Computed values

According to r2SCAN, WSi (space group P4/nmm, #129) has a modulus of elasticity in shear of 182 GPa and an elastic modulus of 442 GPa.